Simulation summary

| compound | symmetry | system | method | remark | ¹⁴N isotropic hyperfine coupling constant [MHz] | axial part b of the ¹⁴N hyperfine interaction (A∥ = a_iso + 2b) [MHz] |
|---|---|---|---|---|---|---|
| BN (boron nitride) | F-43m | C dopant on a B site paired with an O dopant on a N site (CB–ON), charge -1, spin 1/2, about Cs symmetry, nucleus: N with 3 B at 1.48 to 1.49 Å, 2.32 Å from the atom with the most spin | r2SCAN on HSE06 geometries | in a test radical the isotropic part was over 25% off the all-electron value | 32.7 | 4.51 |